Calculated properties

We ran r2SCAN meta-GGA on Y₃AlC₃ [Pmma, orthorhombic] and found that its electron-phonon coupling strength is 0.34, its percentage of the electron-phonon coupling constant λ from the three lowest branches is 14 %, its superconducting critical temperature T_c is 0.12 K, its T_c (anisotropic) is 0.18 K, its McMillan superconducting critical temperature is 0.15 K and its Tc (Allen-Dynes) is 0.15 K. We ran r2SCAN meta-GGA on C15 NbCr₂ [Fd3̄m, cubic] and found that its electron-phonon coupling strength is 0.95, its percentage of the electron-phonon coupling constant λ from the three lowest branches is 33 %, its superconducting critical temperature T_c is 13 K, its T_c (anisotropic) is 13 K, its McMillan superconducting critical temperature is 13 K and its Tc (Allen-Dynes) is 14 K. When Sc₂SbSe [Pmmn, orthorhombic] is calculated with PBEsol+SOC, the electron-phonon coupling strength is 0.23, the percentage of the electron-phonon coupling constant λ from the three lowest branches is 14 %, the superconducting critical temperature T_c is 0.00 K, the T_c (anisotropic) is 0.00 K, the phonon-enhanced Sommerfeld coefficient is 5.7 mJ/(K² mol of formula units) and the spin-summed Fermi-level DOS is 0.49 per eV per atom. We ran PBEsol+SOC on Pd₃Te₂ [R32, rhombohedral] and found that its electron-phonon coupling strength is 0.18, its percentage of the electron-phonon coupling constant λ from the three lowest branches is 32 %, its superconducting critical temperature T_c is 0.00 K, its T_c (anisotropic) is 0.00 K, its phonon-enhanced Sommerfeld coefficient is 4.5 mJ/(K² mol of formula units) and its spin-summed Fermi-level DOS is 0.32 per eV per atom. We ran r2SCAN meta-GGA on LaNi₄B [P6/mmm, hexagonal] and found that its electron-phonon coupling strength is 0.26, its percentage of the electron-phonon coupling constant λ from the three lowest branches is 16 %, its superconducting critical temperature T_c is 0.00 K, its T_c (anisotropic) is 0.00 K, its phonon-enhanced Sommerfeld coefficient is 7.2 mJ/(K² mol of formula units) and its spin-summed Fermi-level DOS is 0.40 per eV per atom. When HoVB4 [Pbam] is calculated with DFT (PBEsol), the electron-phonon coupling strength is 0.14, the percentage of the electron-phonon coupling constant λ from the three lowest branches is 4 %, the SC transition temperature with 4f magnetism ignored is 0.00 K, the superconducting critical temperature T_c in anisotropic theory with 4f magnetism ignored is 0.00 K, the phonon-enhanced Sommerfeld coefficient is 2.6 mJ/(K² mol of formula units) and the spin-summed Fermi-level DOS is 0.16 per eV per atom. We ran PBEsol+SOC on C11b TaNi₂ and found that its electron-phonon coupling strength is 0.31, its percentage of the electron-phonon coupling constant λ from the three lowest branches is 50 %, its superconducting critical temperature T_c is 0.00 K, its T_c (anisotropic) is 0.00 K, its phonon-enhanced Sommerfeld coefficient is 4.1 mJ/(K² mol of formula units) and its spin-summed Fermi-level DOS is 0.44 per eV per atom. When BaPtGe₃ [I4mm, tetragonal] is calculated with PBEsol+SOC, the electron-phonon coupling strength is 0.35, the percentage of the electron-phonon coupling constant λ from the three lowest branches is 23 %, the superconducting critical temperature T_c is 0.00 K, the T_c (anisotropic) is 0.00 K, the phonon-enhanced Sommerfeld coefficient is 4.7 mJ/(K² mol of formula units) and the spin-summed Fermi-level DOS is 0.30 per eV per atom. We ran r2SCAN meta-GGA on antiperovskite Sc₃InN [Pm3̄m, cubic] and found that its electron-phonon coupling strength is 0.17, its percentage of the electron-phonon coupling constant λ from the three lowest branches is 6 %, its superconducting critical temperature T_c is 0.00 K, its T_c (anisotropic) is 0.00 K, its phonon-enhanced Sommerfeld coefficient is 6.5 mJ/(K² mol of formula units) and its spin-summed Fermi-level DOS is 0.47 per eV per atom. When ErFe4B [P6/mmm] is calculated with DFT (PBEsol), the minority-spin electron-phonon coupling constant λ is 0.67 and the λ_tr (minority spin) is 0.69. When Ca₂Rh₂Al [Immm, orthorhombic] is calculated with r2SCAN meta-GGA, the electron-phonon coupling strength is 0.26, the percentage of the electron-phonon coupling constant λ from the three lowest branches is 47 %, the superconducting critical temperature T_c is 0.00 K, the T_c (anisotropic) is 0.00 K, the phonon-enhanced Sommerfeld coefficient is 6.5 mJ/(K² mol of formula units) and the spin-summed Fermi-level DOS is 0.43 per eV per atom. We ran r2SCAN meta-GGA on ThPd₂Ge₂ [I4/mmm, tetragonal] and found that its electron-phonon coupling strength is 0.49, its percentage of the electron-phonon coupling constant λ from the three lowest branches is 41 %, its superconducting critical temperature T_c is 0.71 K, its T_c (anisotropic) is 0.87 K, its McMillan superconducting critical temperature is 0.81 K and its Tc (Allen-Dynes) is 0.82 K. We ran r2SCAN meta-GGA on ScNi2Ga [Fm-3m] and found that its electron-phonon coupling strength is 0.45, its percentage of the electron-phonon coupling constant λ from the three lowest branches is 63 %, its superconducting critical temperature T_c is 0.50 K, its T_c (anisotropic) is 0.54 K, its McMillan superconducting critical temperature is 0.58 K and its Tc (Allen-Dynes) is 0.59 K. We ran r2SCAN meta-GGA on WMo₃ [R3̄m, rhombohedral] and found that its electron-phonon coupling strength is 0.37, its percentage of the electron-phonon coupling constant λ from the three lowest branches is 23 %, its superconducting critical temperature T_c is 0.23 K, its T_c (anisotropic) is 0.36 K, its McMillan superconducting critical temperature is 0.26 K and its Tc (Allen-Dynes) is 0.26 K. We ran r2SCAN meta-GGA on YNiGa₄ [Cmcm, orthorhombic] and found that its electron-phonon coupling strength is 0.45, its percentage of the electron-phonon coupling constant λ from the three lowest branches is 19 %, its superconducting critical temperature T_c is 0.57 K, its T_c (anisotropic) is 0.66 K, its McMillan superconducting critical temperature is 0.66 K and its Tc (Allen-Dynes) is 0.67 K. We ran r2SCAN meta-GGA on CsCl-type MgRh and found that its electron-phonon coupling strength is 0.19, its percentage of the electron-phonon coupling constant λ from the three lowest branches is 88 %, its superconducting critical temperature T_c is 0.00 K, its T_c (anisotropic) is 0.00 K, its phonon-enhanced Sommerfeld coefficient is 2.5 mJ/(K² mol of formula units) and its spin-summed Fermi-level DOS is 0.45 per eV per atom.